Calculated properties

stannite CdCu2SiTe4 in No. 121 by r²SCAN => electronic dielectric permittivity εel (r2SCAN meta-GGA) 10.76
Ge3Nb2O9Zn in No. 8 by r²SCAN => electronic dielectric permittivity εel (r2SCAN meta-GGA) 5.16